Computed values

r²SCAN run on SiC (silicon carbide) (P6_3mc, #186), B_C at the C core of the Frank partial bounding an intrinsic stacking fault, polytype 4H, Burgers vector b = 1/4[0001], line sense ⟨11-20⟩, fault lying in (0001), best core structure located, defects 12.3 Å apart along the core (remark: not checked against measurements) finished: +1/0 charge-state transition energy at the dislocation core, referenced to the bulk valence band edge = 0.97 eV, 0/-1 charge-state transition energy at the dislocation core, referenced to the bulk valence band edge = 1.48 eV, Fermi level above the bulk VBM at which the defect in the bulk changes between charge states 0 and -1 = 0.35 eV
scalar-relativistic MP2 run on isolated system of one neutral helium atom and one neutral sulfur atom, lowest electronic state found, relative to the separated-atom limit (remark: not checked against measurements) finished: V(r = 0.25 Å) = 536.2 eV, V(r = 0.3 Å) = 382.9 eV, V(r = 0.35 Å) = 281.4 eV, V(r = 0.4 Å) = 208.4 eV, V(r = 0.45 Å) = 154.6 eV, V(r = 0.5 Å) = 114.8 eV
ωB97M-V//PBE0-D3(BJ) run on gas-phase reaction AuMe3(PEt3) → AuMe3 + PEt3 (remark: this method missed its lab check) finished: bond dissociation energy at 298 K (as an enthalpy) = 185.5 kJ mol⁻¹, Gibbs free energy of reaction at 298 K and 1 bar = 129 kJ mol⁻¹, Gibbs free energy of reaction at 500 K and 1 bar = 89 kJ mol⁻¹, Gibbs free energy of reaction at 700 K and 1 bar = 51 kJ mol⁻¹
HSE run on interstitial H atom near the interface of a Si4O5N2 layer on Si(001), 0.4 Å into Si, measured from interface 2, 1 Si bonds (q = +1), 1 Si bonds (q = -1) (remark: one site in one model; this method missed its lab check) finished: disproportionation energy U_eff for 2 D^q → D^(q+1) + D^(q−1), q = 0 = 0.14 eV